## ordered In0.4Ga0.2Al0.4As [I-4m2]
r2SCAN meta-GGA results
remark: without LO-TO splitting
highest zone-center phonon frequency: 374 cm⁻¹

## RbNaAsH [P3m1], on the lattice of CsNaAsH
GGA-PBEsol results
remark: doubtful
mean electronic relative permittivity: 5.620
long-wavelength refractive index (mean over directions): 2.371